ordered Hf$_{0.5}$Zr$_{0.5}$N [P$\bar{6}$m2], (11$\bar{2}$0) face, film 7.9 angstroms in thickness by DFT-PBE (remark: doubtful: it includes the strain energy of another functional's geometry) => surface energy 2.56 J m⁻²
MgNi2P [Pnma], (100) surface, 9.6 Å film by DFT-r2SCAN (remark: doubtful: it includes the strain energy of another functional's geometry) => surface energy 1.53 J m⁻²
Heusler TiFe$_{2}$Sn [Fm$\bar{3}$m], (110) face, film 4.2 angstroms in thickness by WC (remark: doubtful: it includes the strain energy of another functional's geometry) => surface energy 2.08 J m⁻²
Ca1 Cl1 P1 Sr1 [P4/mmm], (110) face, film 6.1 angstroms in thickness by rSCAN (remark: doubtful: it includes the strain energy of another functional's geometry) => surface energy 0.33 J m⁻²
ordered ZnS$_{0.5}$Te$_{0.5}$ [P3m1], (11$\bar{2}$0) face, film 8.1 angstroms in thickness by PET-MAD-S 1.6 (machine-learned potential) => surface energy 0.24 J m⁻²
As1 Na1 Sr1 [P$\bar{6}$2m], (10$\bar{1}$0) face, film 6.7 angstroms in thickness by PW91 (remark: doubtful: it includes the strain energy of another functional's geometry) => surface energy 0.68 J m⁻²
Heusler NbRu$_{2}$Al, (110) face, film 4.3 angstroms in thickness by DFT-PBEsol => surface energy 2.66 J m⁻²
ordered AlAs$_{0.5}$Sb$_{0.5}$ [R3m], (11$\bar{2}$0) face, film 4.2 angstroms in thickness by DFT-r2SCAN => surface energy 0.55 J m⁻²
zinc blende hafnium monocarbide, (110) face, film 7.1 angstroms in thickness by PET-OMAD-S+D3(BJ) (machine-learned potential) => surface energy 2.42 J m⁻² [experiment: HfC (phase not stated): mean surface energy 1.825 J/m² (1773 K, multiphase equilibrium)]
NiCuAl [P3m1], (11-20) surface, 4.0 Å film by DFT-PBEsol => surface energy 1.83 J m⁻²
β-nickel monoaluminide, (110) face, film 16.2 angstroms in thickness by DFT (LDA) => surface energy 1.95 J m⁻²
CdHgZnSe3 [P3m1], (11-20) surface, 6.4 Å film by DFT-PBEsol (remark: doubtful: it includes the strain energy of another functional's geometry) => surface energy 0.36 J m⁻²